DFT results

When Cr single atom + 2 V_Se2 (adjacent columns) in free-standing 1H-MoSe2 monolayer is calculated with RPBE on r2SCAN+rVV10 geometries (remark: the same calculation in r2SCAN+rVV10 missed its lab check), the E_sheet + E_free atom − E_sheet+atom at the most stable site is 2.62 eV, the relative energy of the permeation transition state (reference: isolated atom) is -2.30 eV, the most favorable site energy, adatom on the perfect sheet as reference is -1.97 eV and the transition-state energy of through-layer migration, adatom on the pristine layer as reference is -1.66 eV.

We ran r2SCAN-D4//ωB97X-D3(BJ) on the gas-phase dissociative electron attachment e⁻ + Mo(C4H6)(CO)2 → Mo(CO)2⁻ + 1,3-C4H6 (ligand: butadiene) (remark: not checked against measurements) and found that its thermochemical threshold E_th(0 K) is 1.62 eV.

We ran r2SCAN+rVV10 on a free-standing (100) film of 5 cation layers cut from tetragonal (P42/nmc) ZrO2 (indexed on a 3.6 × 3.6 × 5.2 Å cell, bare) (remark: not checked against measurements) and found that its in-plane polar displacement of cations relative to anions at the film centre (magnitude) is 0.162 Å and its absolute value of the out-of-plane polar displacement u_OOP (cations relative to anions, slab centre) is 0.000 Å.

When the C–Ba pair (neutral atoms, isolated) (lowest electronic state found, relative to the separate atoms) is calculated with scalar-relativistic ωB97M-V (remark: not checked against measurements), the pair interaction energy at an interatomic distance of 1 Å is 62.97 eV, the pair interaction energy at an interatomic distance of 1.1 Å is 38.60 eV, the pair interaction energy at an interatomic distance of 1.2 Å is 23.10 eV, the pair interaction energy at an interatomic distance of 1.3 Å is 13.46 eV, the pair interaction energy at an interatomic distance of 1.4 Å is 7.474 eV and the pair interaction energy at an interatomic distance of 1.5 Å is 3.731 eV.

When the reaction CH* → C* + H* on Si-terminated C49-TiSi2(021) (axes a < c < b) is calculated with rev-vdW-DF2 (remark: this method missed its lab check), the E_a from the adsorbed reactant is 1.50 eV.

When a Zn atom (bonded to 4 O at 1.83 to 2.08 Å) in amorphous In-Ga-Zn-O (In:Ga:Zn = 1:1:2) (defect-free, quenched sample 4) is calculated with LAK on r2SCAN geometries (remark: such values missed their lab check; a learned potential made the glass), the ⁶⁷Zn quadrupole coupling constant (C_Q) is -30.4 MHz.

When monoclinic (P21/c) HfO2 with Al on 6.25% of the cation sites and compensating vacancies on 1.56% of the O sites (clamped to the polar phase's (111) plane at +3% biaxial strain, in its own lowest orientation, one quasi-random Hf30Al2O63 cell) is calculated with r2SCAN+rVV10, the effective coordination number of aluminum is 5.0, the mean bond length at Al sites is 1.924 Å, the effective coordination number of hafnium is 6.6, the mean bond length at Hf sites is 2.121 Å, the effective coordination number of oxygen is 3.3 and the mean bond length at O sites is 2.107 Å.

When the first intermediate in the aqueous cleavage of the Zn-O bond of Zn(OH)(H2O)2-OSn(OH)3 (a cluster model of an oxide of In, Ga, Zn or Sn, such as IGZO or ITO) by HF with H3O⁺ (3 further explicit waters, etchant at 1 mol/L, its parts already together, a path on which the metal first binds the new group; at this point: with the bond whole and a new group other than water on the metal) is calculated with ωB97M-V/SMD//B3LYP-D4, the WBI(Zn–O_leaving) is 0.14, the IAO atomic charge at the Zn centre is 1.58 e, the IAO charge q(O) of the leaving atom is -0.96 e and the Zn–F Wiberg index for the newly created bond is 0.13.

We ran r2SCAN+rVV10 on Ta(NMe2)5 adsorbed on bare Rh(111) (coverage 1.01 per nm², intact) (remark: at best metastable, as a reacted form is lower in r2SCAN+rVV10) and found that its slab deformation energy is 0.72 eV, its adsorbate preparation energy is 4.31 eV, its interaction energy of the deformed adsorbate and surface is -7.40 eV and its nonlocal dispersion contribution to the adsorption energy is -1.77 eV.

We ran PBEsol on anatase TiO2 with 1 Mg for Ti and 2 Ta for Ti in 8 formula units (lowest arrangement found, stress-free, space group Cm, the ideal anatase cell's axes a ≤ b, single domain at 0 K and fixed strain) (remark: the same calculation in r2SCAN+rVV10 missed its lab check; the cell is polar, so this may be a frozen ferroelectric's response) and found that its effective dielectric constant along the b axis over a ±1 MV/cm field range is 74.3, its induced polarisation along the b axis at 1 MV/cm, in the stiffer sense is 6.36 μC/cm2, its b-axis energy storage density (ESD) at 1 MV/cm in the stiffer sense is 2.77 J/cm³, its field-induced polarization at 1 MV/cm along b in the softer sense is 6.62 μC/cm2 and its b-axis energy storage density (ESD) at 1 MV/cm in the softer sense is 2.89 J/cm³.

When the reaction step from WCl5* and BH2* to WCl4* and BH2Cl* on the W(110) facet is calculated with optB88-vdW//rev-vdW-DF2 (remark: this method puts whole depositions too far uphill), the ΔE_rxn (species adsorbed separately) is -0.05 eV.

When the CH3CH2CH_ads → CH3CH2C_ads + H_ads step on the Ru/Si-terminated surface of CsCl-type RuSi(110) is calculated with harmonic transition-state theory on RPBE//rev-vdW-DF2, the log10 k_fwd (s⁻¹) at 200 °C is 11.0, the log10 k_fwd (s⁻¹) at 300 °C is 11.3, the log10 k_fwd (s⁻¹) at 400 °C is 11.6 and the 300 °C reverse rate constant per site at unit coverages, log10(k/s⁻¹) is 9.9.